{"formula": "interstitial H near the interface of Al2O3 on cation-terminated In0.5Ga0.5As(001)", "case": "7.3 Å into the In0.5Ga0.5As from interface 1, the upper cation-terminated (001) face of In0.5Ga0.5As against Al2O3, bonded to 1 As at charge +1, bonded to 1 Ga at charge -1", "xc": "TASK", "remark": "one site in one model; a metastable level in HSE06; the same calculation in HSE06 missed its lab check", "E(0/-1) − E_V, with E_V of In0.5Ga0.5As [eV]": 0.25}